Computed values

compound	space group	case	functional	result
(1 0 1) RuBaP surface	P4/nmm, tetragonal	7.4 Å film	r²SCAN+SOC	work function 3.10 eV
MgFr2H4	I4/mmm, tetragonal	V_H^{0} center (5-fold site), 63-atom cell	DFT (PBEsol)	total magnetic moment per cell 1 μ_B; maximum spin magnetic moment on a single atom 0.026 μ_B